## gaseous BCl3(thf)⁺, doublet, cation of: trichloro(tetrahydrofuran)boron
ωB97X-D3(BJ) results
widest Cl–B–O angle: 114 deg